Simulation summary

1. amorphous SiO2 with 4.1 OH per nm², C atom (in a molecule with no bond to the surface; bonded to 3 H and Si; one of 3 alike) of intact adsorbed SiMe3Cl, coverage 0.69 per nm²: PBEsol ΔSCF on r2SCAN+rVV10 geometries (remark: its lab check passed, but had no case like this; one small patch, and a learned potential made the glass; the surface is metastable, as it has a lower form) C 1s binding energy (referenced to the vacuum level of the adsorbate-free surface, calibrated to one measured line) 289.48 eV
2. bare Rh(111), C atom (bonded to O and 2 C, and to Rh of the surface; C-O 1.37 Å, C-C 1.47 to 1.52 Å, C-surface Rh 2.12 Å) of intact adsorbed hexafluoroacetylacetone (enol), coverage 1.01 per nm²: RPBE ΔSCF on r2SCAN+rVV10 geometries (remark: its lab check passed, but had no case like this) C 1s core-level binding energy (CLBE, Fermi-level reference, aligned to one measured peak) 285.36 eV
3. adsorbate-free Ir (111) facet, C atom (bonded to 3 H and N; one of 8 alike) of intact adsorbed Hf(NMe2)4, coverage 0.98 per nm²: PBEsol ΔSCF on r2SCAN+rVV10 geometries (remark: its lab check passed, but had no case like this) C 1s core-level binding energy (CLBE, Fermi-level reference, aligned to one measured peak) 284.60 eV
4. clean amorphous InGaZnO₄, C atom (in C3H9Si; bonded to 3 H and Si; one of 3 alike) of reacted SiMe3Cl (split into C3H9Si (on O) and Cl (on Zn)), coverage 0.86 per nm²: HSE06 ΔSCF on r2SCAN+rVV10 geometries (remark: its lab check passed, but had no case like this; one small patch, and a learned potential made the glass; other products may be lower) C 1s binding energy (referenced to the vacuum level of the adsorbate-free surface, calibrated to one measured line) 290.30 eV